First-principles data

According to r²SCAN, Tl₃BiPa₂O₉ in P3̄m1, trigonal has a formation energy per atom of -2.26 eV atom⁻¹. At the r²SCAN+rVV10 level, Cs₂CeSe₂I₂ in I4/mmm, tetragonal shows an electron band mass of 45.00 mₑ. According to r²SCAN, Sr₃CeTh₂N₆ in C2/m, monoclinic has a ΔE_hull of 3 meV/atom, a cohesive energy (E_coh) of 5.65 eV atom⁻¹, a calculated density of 7.35 g/cm3 and a formation energy E_f calculated with spin–orbit coupling (SOC) of -1.491 eV atom⁻¹. According to HSE, C₁₅H₁₉ClO₃ in P1̄, triclinic has a computed E_g^dir of 4.47 eV and a computed E_g^SOC of 4.47 eV. According to r²SCAN+U, TlPuTeO₆ in Ima2, orthorhombic has an average Bader charge of Tl of 0.85 e, an average Bader charge of Pu of 2.71 e, an average Bader charge of Te of 3.48 e and an average Bader charge of O of -1.17 e. According to r²SCAN, Sc3Rh2Al9 in Immm has a real part ε_1 of the complex permittivity for 633 nm light of 1.2 and an imaginary permittivity ε″ at 633 nm of 22. According to r²SCAN+rVV10, Rb₃Pu₃SnTe₈ in R3̄m, rhombohedral has an electronic density of states N(E_F) with SO coupling of 0.88 per eV per atom. At the r²SCAN level, MgAlO(AsO₄) in C2/c, monoclinic shows an electron density-of-states effective mass of 0.44 mₑ, a CB effective density of states at 300 K of 7.4e+18 cm⁻³, an energy difference between the first and second conduction bands of 1.74 eV, a m_h* of 4.0 mₑ, a valence band DOS mass of 10 mₑ and a N_v at 300 K of 8.4e+20 cm⁻³. At the r²SCAN level, VW₃Mo₆ in P2₁/m, monoclinic shows a minimum V–Mo interatomic distance of 2.68 Å, a Mo–Mo nearest-neighbor distance of 2.70 Å and a minimum W–Mo interatomic distance of 2.70 Å. At the r²SCAN level, Ca7HfN6 in Ibam shows a hydrostatic pressure coefficient of the energy gap of 24.7 meV/GPa, a computed V(dE_g/dV) of -2.06 eV, a computed a_V (lowest direct gap) of -1.26 eV and a bulk modulus (K) of 83.3 GPa. According to r²SCAN+U, BaMnUO6 in P312 has an electron effective mass in the ab plane of 10 mₑ and an electron effective mass along [001] of 10 mₑ. According to r²SCAN, Ti₂V₂Ir in I4/mmm, tetragonal has a calculated density of 8.86 g/cm3.